{"compound": "BeCu", "space_group": "Pm-3m", "system": "(110) surface, 3.8 Å film", "method": "PBEsol", "theoretical VBM–CBM gap [eV]": 0.00}
{"compound": "Ir2Rh", "space_group": "Immm", "method": "PBEsol+DMFT", "theoretical VBM–CBM gap [eV]": 0.00}